| compound | space group | case | theory | remark | highest Γ-point phonon frequency [1/cm] |
|---|---|---|---|---|---|
| rhombohedral Mg2Zn3S4Se | R3m | - | PET-OMAD-S (machine-learned potential) | without LO-TO splitting | 384 |
| orthorhombic TaV3C4 | Cmmm | - | PET-OMAD-S (machine-learned potential) | without LO-TO splitting | 770 |
| trigonal La2O2Se | P-3m1 | +1% (10-10) biaxial strain | PBEsol | without LO-TO splitting | 379 |
| LiNiGa2 | Fm-3m | on the lattice of LiPtGa2 | MACE-MPA-0 (machine-learned potential) | without LO-TO splitting | 323 |
| LaLuO3 | I4/mcm | - | SevenNet-0 (machine-learned potential) | without LO-TO splitting | 740 |
| tetragonal Sr3HfTi2O9 | P4/mmm | - | CHGNet 0.3.0 (machine-learned potential) | without LO-TO splitting | 787 |
| hexagonal TiS | P63/mmc | - | PBEsol | without LO-TO splitting | 364 |
| sulvanite-type Cu3TaSe4 | P-43m | uniaxial ε_[111] = +2.4%, ε⊥ = 0 | r²SCAN+D3(BJ) | without LO-TO splitting | 280 |